First-principles data

r2SCAN meta-GGA gives K2AuAlAs2 (Ibam) a density of 4.54 g/cm³, an energy above competing phases of 36 meV/atom and a cohesive energy of 3.02 eV/atom. DFT (PBE) predicts that Sc2HfO5 (Cmcm) has a density of 5.29 g/cm³, an energy above competing phases of -6 meV/atom and a cohesive energy of 7.31 eV/atom. DFT (PBE) gives ZrNi<sub>2</sub>P<sub>2</sub> (I4/mmm) a density of 6.82 g/cm³, an energy above competing phases of 94 meV/atom, a cohesive energy of 5.40 eV/atom and a states at Fermi level of 0.45 per eV per atom. r2SCAN+rVV10 gives RbSr2I4Br (I4/mcm) a density of 4.62 g/cm³ and a cohesive energy of 3.48 eV/atom. r2SCAN+rVV10 gives ZrWTe (P4/nmm) a density of 10.15 g/cm³, a cohesive energy of 5.98 eV/atom and a states at Fermi level of 0.283 per eV per atom. DFT (PBE) gives YNb3O6 (P6322) a density of 5.86 g/cm³, an energy above competing phases of -16 meV/atom and a cohesive energy of 7.11 eV/atom. r2SCAN meta-GGA predicts that VFeP (Pnma) (no spin) has a density of 6.81 g/cm³, a cohesive energy of 4.95 eV/atom and a states at Fermi level of 0.328 per eV per atom. r2SCAN meta-GGA gives CeAlSi (I41md) a density of 4.91 g/cm³, an energy above competing phases of -68 meV/atom, a cohesive energy of 4.77 eV/atom and a states at Fermi level of 0.15 per eV per atom. r2SCAN meta-GGA predicts that uranium borocarbide (UBC) (Cmcm) has a density of 11.88 g/cm³, an energy above competing phases of -41 meV/atom, a cohesive energy of 6.94 eV/atom and a states at Fermi level of 0.54 per eV per atom. r2SCAN+rVV10 predicts that GdHBr (R-3m) has a density of 6.31 g/cm³, an energy above competing phases of -48 meV/atom, a cohesive energy of 4.12 eV/atom and a states at Fermi level of 0.11 per eV per atom. r2SCAN+rVV10 gives NaPaF<sub>6</sub> (P4<sub>2</sub>/m) a density of 5.61 g/cm³, an energy above competing phases of -52 meV/atom and a cohesive energy of 5.53 eV/atom. r2SCAN meta-GGA gives Ta<sub>4</sub>O<sub>7</sub>Cl<sub>5</sub> (Pmmm) a density of 3.51 g/cm³, an energy above competing phases of 45 meV/atom and a cohesive energy of 6.12 eV/atom. DFT (PBE) predicts that K2CdO2 (I4/mmm) has a density of 3.30 g/cm³ and a cohesive energy of 2.88 eV/atom. r2SCAN+U predicts that manganese(III) fluoride (MnF<sub>3</sub>) (P312) has a density of 3.12 g/cm³ and an energy above competing phases of 123 meV/atom. In the lab, MnF3 (triclinic, distorted rhombohedral, P-1) shows a density of 3.66 g/cm³ (powder, X-ray diffraction). rev-vdW-DF2 predicts that rhombohedral bismuth selenide has a density of 7.49 g/cm³ and an energy above competing phases of -69 meV/atom. Measurements on it find a density of 7.7 g/cm³ (293 K). r2SCAN meta-GGA gives KLiO (P4/nmm) a density of 2.65 g/cm³, an energy above competing phases of 18 meV/atom and a cohesive energy of 3.31 eV/atom. r2SCAN+rVV10 predicts that Sc2HgSe4 (Fd-3m) has a density of 5.66 g/cm³, an energy above competing phases of 11 meV/atom and a cohesive energy of 4.33 eV/atom. r2SCAN meta-GGA gives PtGa<sub>2</sub>WO<sub>6</sub> (Cmmm) a density of 9.87 g/cm³, an energy above competing phases of 394 meV/atom, a cohesive energy of 5.21 eV/atom and a states at Fermi level of 0.21 per eV per atom. r2SCAN meta-GGA gives LaAl2Ge2 (P-3m1) a density of 4.99 g/cm³, an energy above competing phases of -33 meV/atom, a cohesive energy of 4.32 eV/atom and a states at Fermi level of 0.35 per eV per atom. r2SCAN+rVV10 gives NaCu<sub>2</sub>Sb<sub>2</sub> (I4/mmm) a density of 6.24 g/cm³, an energy above competing phases of 44 meV/atom, a cohesive energy of 3.13 eV/atom and a states at Fermi level of 0.22 per eV per atom. r2SCAN meta-GGA predicts that NaNO2 (P-421m) has a density of 1.90 g/cm³, an energy above competing phases of 77 meV/atom and a cohesive energy of 3.77 eV/atom. Measurements on NaNO2 (Imm2) find a density of 2.168 g/cm³ (given as specific gravity). r2SCAN meta-GGA gives Sc<sub>2</sub>NiAl<sub>3</sub> (P6<sub>3</sub>/mmc) a density of 3.82 g/cm³, an energy above competing phases of 11 meV/atom, a cohesive energy of 4.52 eV/atom and a states at Fermi level of 0.67 per eV per atom. r2SCAN meta-GGA gives V<sub>2</sub>RhB<sub>2</sub> (Cmmm) a density of 7.52 g/cm³, a cohesive energy of 6.14 eV/atom and a states at Fermi level of 0.495 per eV per atom. DFT (PBE) predicts that ScBeSi (P6<sub>3</sub>/mmc) has a density of 3.02 g/cm³, an energy above competing phases of -29 meV/atom, a cohesive energy of 4.74 eV/atom and a states at Fermi level of 0.48 per eV per atom. r2SCAN meta-GGA predicts that SrCaAuN (Cmcm) has a density of 6.49 g/cm³, an energy above competing phases of -26 meV/atom, a cohesive energy of 3.89 eV/atom and a states at Fermi level of 0.09 per eV per atom. r2SCAN meta-GGA gives RbPd2AuO4 (I4/mmm) (no spin) a density of 7.75 g/cm³ and a cohesive energy of 3.55 eV/atom. DFT (PBE) predicts that Nd<sub>2</sub>Mg<sub>2</sub>Ru (I4/mmm) has a density of 5.68 g/cm³, an energy above competing phases of 41 meV/atom and a states at Fermi level of 0.65 per eV per atom. r2SCAN+rVV10 gives PrMg<sub>5</sub>Sb<sub>4</sub> (P-3m1) a density of 4.59 g/cm³, an energy above competing phases of 9 meV/atom and a states at Fermi level of 0.22 per eV per atom. DFT (PBE) predicts that LaAuSn (F-43m) has a density of 8.81 g/cm³, an energy above competing phases of -81 meV/atom and a cohesive energy of 4.35 eV/atom. r2SCAN meta-GGA predicts that TiRh<sub>5</sub>As (P4/mmm) has a density of 10.33 g/cm³, a cohesive energy of 5.53 eV/atom and a states at Fermi level of 0.58 per eV per atom. r2SCAN meta-GGA predicts that Fe3Ge4As3 (Im-3m) has a density of 7.84 g/cm³, an energy above competing phases of 164 meV/atom and a cohesive energy of 3.72 eV/atom. DFT (PBE) predicts that BaTm<sub>2</sub>O<sub>4</sub> (Fd-3m) has a density of 7.45 g/cm³.